1. 4H-silicon carbide, P–vacancy defect pair (P_Si–V_Si), 4H, charge state 0, S = 3/2, hexagonal and quasi-cubic Si sites, approximately Cs symmetry: PBEsol on HSE06 geometries net spin on all the C atoms 2.76 electrons, net spin on all the P atoms 0.02 electrons, net spin on all the Si atoms 0.22 electrons